Simulation summary

## SrGa2O4 (strontium gallate) (P21/c), Na dopant on a Sr site (Na_Sr)
the study of a defect in HSE06 (with r²SCAN's lattice and size correction) results
defect's donor level by HSE06, below the conduction-band bottom: 4.01 eV
defect's acceptor level by HSE06, above the valence-band top: 1.12 eV
defect's deepest level by HSE06, from the nearer band edge: 1.12 eV

## Cd2SnSiAs4 (I-4), Mo dopant on a Sn site (Mo_Sn)
the study of a defect in HSE06 (with r²SCAN+rVV10's lattice and size correction) results
defect's donor level by HSE06, below the conduction-band bottom: 0.64 eV
defect's deepest level by HSE06, from the nearer band edge: 0.28 eV

## Ag2BeSiS4 (I-4), Ni interstitial (Ni_i)
the study of a defect in HSE06 (with r²SCAN's lattice and size correction) results
defect's donor level by HSE06, below the conduction-band bottom: 1.74 eV
defect's deepest level by HSE06, from the nearer band edge: 1.66 eV

## Sc4SeS5 (C2/m), Se-on-S antisite (Se_S)
the study of a defect in HSE06 (in r²SCAN's lattice) results
defect's donor level by HSE06, below the conduction-band bottom: 0.68 eV
defect's deepest level by HSE06, from the nearer band edge: 0.34 eV

## Er4Zr3O12 (P-1), I dopant on a Zr site (I_Zr)
the study of a defect in HSE06 (with r²SCAN's lattice and size correction) results
remark: 4f levels left out
defect's donor level by HSE06, below the conduction-band bottom: 2.92 eV
defect's acceptor level by HSE06, above the valence-band top: 2.96 eV
defect's deepest level by HSE06, from the nearer band edge: 2.92 eV

## Ca3Ti2O7 (Cmc21), Sc dopant on a Ca site (Sc_Ca)
the study of a defect in HSE06 (in r²SCAN's lattice) results
defect's donor level by HSE06, below the conduction-band bottom: 0.04 eV
defect's deepest level by HSE06, from the nearer band edge: 0.04 eV

## In6WO12 (R-3), Ni interstitial (Ni_i)
the study of a defect in HSE06 (with r²SCAN's lattice and size correction) results
defect's donor level by HSE06, below the conduction-band bottom: 0.13 eV
defect's deepest level by HSE06, from the nearer band edge: 1.08 eV

## BiSbS3 (Pnma), Hf dopant on a Bi site (Hf_Bi)
the study of a defect in HSE06 (with r²SCAN+rVV10's lattice and size correction) results
defect's donor level by HSE06, below the conduction-band bottom: 0.13 eV
defect's acceptor level by HSE06, above the valence-band top: 1.63 eV
defect's deepest level by HSE06, from the nearer band edge: 0.18 eV

## CdGa4P4S (R3m), Zr dopant on a Cd site (Zr_Cd)
the study of a defect in HSE06 (with r²SCAN's lattice and size correction) results
defect's donor level by HSE06, below the conduction-band bottom: 0.66 eV
defect's deepest level by HSE06, from the nearer band edge: 0.92 eV

## BiSbTe3 (P2/m), Ti dopant on a Bi site (Ti_Bi)
the study of a defect in HSE06 (with r²SCAN+rVV10's lattice and size correction) results
defect's donor level by HSE06, below the conduction-band bottom: 0.58 eV
defect's deepest level by HSE06, from the nearer band edge: 0.06 eV

## BaTa2O6 (P-31m), Te on Ta's site
the study of a defect in HSE06 (with r²SCAN's lattice and size correction) results
defect's donor level by HSE06, below the conduction-band bottom: 2.48 eV
defect's acceptor level by HSE06, above the valence-band top: 3.49 eV
defect's deepest level by HSE06, from the nearer band edge: 2.48 eV

## CdInPS (R3m), Bi dopant on a Cd site (Bi_Cd)
a hydrogen-like model (on r²SCAN+rVV10's band mass) results
remark: a hydrogen-like estimate
defect's donor level by HSE06, below the conduction-band bottom: 0.01 eV
defect's deepest level by HSE06, from the nearer band edge: 0.01 eV

## ilmenite-type LiNbO3 (R-3), Ne on Li's site
the study of a defect in HSE06 (with r²SCAN's lattice and size correction) results
defect's donor level by HSE06, below the conduction-band bottom: 4.10 eV
defect's acceptor level by HSE06, above the valence-band top: 1.52 eV
defect's deepest level by HSE06, from the nearer band edge: 1.52 eV

## polar orthorhombic zirconia, Sb dopant on a Zr site (Sb_Zr)
the study of a defect in HSE06 (with r²SCAN's lattice and size correction) results
defect's donor level by HSE06, below the conduction-band bottom: 2.27 eV
defect's acceptor level by HSE06, above the valence-band top: 3.23 eV
defect's deepest level by HSE06, from the nearer band edge: 2.27 eV

## In2TeSe (P-6m2), Te on In's site
the study of a defect in HSE06 (with r²SCAN+rVV10's lattice and size correction) results
defect's donor level by HSE06, below the conduction-band bottom: 0.32 eV
defect's acceptor level by HSE06, above the valence-band top: 0.41 eV
defect's deepest level by HSE06, from the nearer band edge: 0.32 eV

## BeSiAsP (Cc), Fe dopant on a Be site (Fe_Be)
the study of a defect in HSE06 (with r²SCAN's lattice and size correction) results
defect's donor level by HSE06, below the conduction-band bottom: 1.67 eV
defect's acceptor level by HSE06, above the valence-band top: 1.63 eV
defect's deepest level by HSE06, from the nearer band edge: 0.08 eV

## MgZn7Se8 (F-43m), Cr dopant on a Zn site (Cr_Zn)
the study of a defect in HSE06 (with r²SCAN's lattice and size correction) results
defect's donor level by HSE06, below the conduction-band bottom: 2.00 eV
defect's acceptor level by HSE06, above the valence-band top: 2.19 eV
defect's deepest level by HSE06, from the nearer band edge: 0.49 eV

## Mg2TeSe (R3m), As on Te's site
the study of a defect in HSE06 (with r²SCAN+rVV10's lattice and size correction) results
defect's donor level by HSE06, below the conduction-band bottom: 2.28 eV
defect's acceptor level by HSE06, above the valence-band top: 0.87 eV
defect's deepest level by HSE06, from the nearer band edge: 0.87 eV

## BiSb3Te6 (R3m), Nb dopant on a Sb site (Nb_Sb)
the study of a defect in HSE06 (with r²SCAN+rVV10's lattice and size correction) results
defect's donor level by HSE06, below the conduction-band bottom: 0.33 eV
defect's deepest level by HSE06, from the nearer band edge: 0.22 eV

## skippenite (Bi2TeSe2) (R-3m), Br on Te's site
a hydrogen-like model (on r²SCAN+rVV10's band mass) results
remark: a hydrogen-like estimate
defect's donor level by HSE06, below the conduction-band bottom: 0.00 eV
defect's deepest level by HSE06, from the nearer band edge: 0.00 eV

## Zn2SnSiAs4 (I-4), Ta dopant on a Sn site (Ta_Sn)
the study of a defect in HSE06 (with r²SCAN's lattice and size correction) results
defect's donor level by HSE06, below the conduction-band bottom: 0.97 eV
defect's acceptor level by HSE06, above the valence-band top: 1.31 eV
defect's deepest level by HSE06, from the nearer band edge: 0.45 eV

## ZrSnO3 (R-3), Fe dopant on a Sn site (Fe_Sn)
the study of a defect in HSE06 (with r²SCAN+rVV10's lattice and size correction) results
defect's donor level by HSE06, below the conduction-band bottom: 2.88 eV
defect's acceptor level by HSE06, above the valence-band top: 2.70 eV
defect's deepest level by HSE06, from the nearer band edge: 0.28 eV

## β-silicon nitride (P63/m), P dopant on a Si site (P_Si)
the study of a defect in HSE06 (with r²SCAN's lattice and size correction) results
defect's donor level by HSE06, below the conduction-band bottom: 1.71 eV
defect's acceptor level by HSE06, above the valence-band top: 4.06 eV
defect's deepest level by HSE06, from the nearer band edge: 1.71 eV

## CdGa2SnAs4 (I-42m), Os dopant on a Ga site (Os_Ga)
the study of a defect in HSE06 (with r²SCAN+rVV10's lattice and size correction) results
defect's donor level by HSE06, below the conduction-band bottom: 0.02 eV
defect's deepest level by HSE06, from the nearer band edge: 0.02 eV